Calculated properties

Task: estimate the DFT-HSE06 result for the (010) surface of ordered Mg₀.₂₅Cd₀.₇₅Te (space group Cm) (d_slab = 4.6 Å).
Answer: mean nearest-neighbour (NN) spacing 2.747 Å, geometric slab thickness excluding atomic radii 2.855 Å and smallest interatomic separation 2.728 Å

Task: estimate the DFT-r2SCAN result for Ta-site Mn (3-fold site) in Ta₂NbMoC₃ (space group R3m) (1 out of 8).
Answer: lattice constant a 3.084 Å, c-axis length 30.47 Å, mean dopant–neighbour distance over the 3 closest atoms 2.147 Å and ΔV_atom/V_atom -0.952 %

Task: estimate the PET-OMAD-S (machine-learned potential) result for Ba₂SrIn₃Sn₃H₃ (space group R3).
Answer: cell volume per atom 25.0 A^3/atom

Task: estimate the DFT-PBEsol result for Mn5Fe2Ni3 (space group Cmmm).
Answer: ΔEf 0.10 eV/atom

Q: What does DFT-r2SCAN give for the (110) surface of Ti4IrCu (space group P4/mmm) (4.2 Å film)?
A: The work function Φ is 4.13 eV.

Q: What does r²SCAN+rVV10+SOC give for Nb₂Pt₂Ag₅Pd₃ (space group Cm)?
A: The ΔEf is -0.15 eV/atom.

Task: estimate the MACE-MPA-0 (machine-learned potential) result for a neutral Hf-on-Zr antisite defect in ordered Hf₀.₅Zr₀.₅Ta₂ (space group F4̄3m) (24-atom simulation cell, with respect to the elemental phases).
Answer: defect formation enthalpy ΔHf -0.04 eV

Q: What does DD-PBE0 give for a neutral In-on-Sn antisite in SrIn2SnO6 (space group R3) (40-atom cell)?
A: The total spin moment ms of the cell is 1 μ_B.

Task: estimate the DFT (LDA) result for K₂LiGaAs₂ (space group Cmce).
Answer: theoretical largest gap near EF 0.699 eV and theoretical gap between the highest occupied and lowest unoccupied levels 0.699 eV

Task: estimate the GAM result for the neutral Te self-interstitial in WMo₂VTe₈ (space group P3m1) (36-atom simulation cell, with respect to the elemental phases) (remark: doubtful: it includes the strain energy of another functional's geometry).
Answer: defect formation enthalpy ΔHf 2.45 eV

Q: What does PBEsol+DMFT give for Fe₅Ni₇ (space group C2/m)?
A: The theoretical energy band gap is 0.00 eV.

Task: estimate the DFT-HSE06 result for C substituting for O (site 1 of 4) in Ba2ZnO3 (space group C2/c) (1 in 12).
Answer: theoretical largest gap near EF 1.790 eV, theoretical gap between the highest occupied and lowest unoccupied levels 1.790 eV, total spin moment ms of the cell 2 μ_B and maximum local spin moment 1.052 μ_B

Q: What does DFT-PBEsol give for Li2MgIn (space group Fm-3m)?
A: The DOS within ~0.2 eV of EF is 0.303 states/eV per atom and the average Fermi velocity is 9.999 10⁵ m/s.

Q: What does DFT-r2SCAN give for a neutral vacant O site (next to 1 Hf and 2 Ti) in Hf₂TiGeO₈ (space group Pmmm) (36-site supercell)?
A: The avg. 1NN radial relaxation around the defect (+ outward, − inward) is 0.343 Å and the max. displacement of host atoms is 0.440 Å.

Q: What does rev-vdW-DF2 give for the (100) surface of In₂GaAs₃ (space group Cmc2₁) (d_slab = 12.3 Å)?
A: The ionization potential (IP) is 4.90 eV.

Task: estimate the EAM (force field) result for Ni₃Ag₅ (space group Cmmm).
Answer: elastic-constant Debye temperature TD 269.2 K

Task: estimate the DFT-r2SCAN result for Sn-site Fe in zeta′-Au₅Sn (1 out of 4).
Answer: spin polarisation of the electronic states near the Fermi level -14.02 % and maximum local spin moment 3.458 μ_B

Task: estimate the PBEsol+DMFT result for W-site Mn in D019 WIr₃ (Mn doping level: 16.7%).
Answer: largest long-lived d-shell local moment in the paramagnetic state 3.658 μ_B and largest instantaneous d-electron local moment 3.805 μ_B

Task: estimate the DFT-HSE06 result for Mg3CdS4 (space group P-43m).
Answer: theoretical largest gap near EF 3.804 eV and theoretical gap between the highest occupied and lowest unoccupied levels 3.804 eV

Task: estimate the DFT-r2SCAN result for the (010) surface of ordered CdS₀.₇₅Te₀.₂₅ (space group Cm) (d_slab = 4.2 Å).
Answer: surface formation energy 0.29 J m-2

Task: estimate the DFT (LDA) result for the (110) surface of Ca₄Al₂N (space group I4₁/amd) (d_slab = 8.5 Å) (remark: doubtful: it includes the strain energy of another functional's geometry).
Answer: surface formation energy 1.02 J m-2

Q: What does DFT-HSE06 give for a neutral O interstitial in HfTi2C (space group Cmmm) (36-atom cell, from the pure elements) (remark: doubtful: it includes the strain energy of another functional's geometry)?
A: The defect formation enthalpy ΔHf is -5.20 eV.

Task: estimate the DFT-HSE06 result for RaCa₂As₂ (space group P3̄m1).
Answer: cell volume per atom 34.3 A^3/atom

Q: What does MS-PBEl give for Hf₂ZrIr₉ (space group P4/mmm)?
A: The DOS within ~0.4 eV of EF is 0.717 states/eV per atom.

Q: What does DFT-r2SCAN give for Ti₂TaNbN₄ (space group I4/mmm)?
A: The DOS within ~0.2 eV of EF is 0.453 states/eV per atom.

Task: estimate the DFT-PBEsol result for Pd-site Au (9-fold site) in BaPd₅Ga₂ (space group Immm) (1 out of 20).
Answer: DOS within ~0.4 eV of EF 0.347 states/eV per atom

Task: estimate the r²SCAN+D3(BJ) result for a two-dimensional crystal of W₄MoS₆Te₄ (space group Cm) (1 monolayer) (remark: doubtful).
Answer: ionization potential (IP) 5.01 eV

Q: What does DFT-PBEsol give for Mg₂NF (space group Fd3̄m)?
A: The ΔEf is -1.74 eV/atom.

Q: What does DFT-r2SCAN give for Fe-site Mn in Be₄FeSi (space group F4̄3m) (1 out of 8)?
A: The lattice constant a is 5.816 Å, the mean dopant–neighbour distance over the 16 closest atoms is 2.434 Å and the ΔV_atom/V_atom is 0.317 %.

Task: estimate the HISS result for a neutral Mg-on-Ag antisite (8-fold site) in Mg3Ag4Al (space group R-3m) (32-atom cell).
Answer: DOS within ~0.4 eV of EF 0.211 states/eV per atom

Q: What does DFT-r2SCAN give for Ta-site Sb in Ta₄N₅ (space group I4/m) (Sb doping level: 6.25%)?
A: The DOS within ~0.4 eV of EF is 0.186 states/eV per atom.

Task: estimate the DFT-r2SCAN result for Y substituting for Ta (7-fold site) in Ta3B4 (space group Immm) (1 in 15).
Answer: DOS within ~0.4 eV of EF 0.235 states/eV per atom